DFT results

PdPtNi2Si4 (Pm) by optB86b-vdW (remark: doubtful: it includes the strain energy of another functional's geometry) => mixing energy relative to PtNiSi$_{2}$ and PdNiSi$_{2}$ in the P21/m structure 0.492 meV/atom
Ca2AuO2Br (R-3m) by WC => electron band mass 0.60 m_0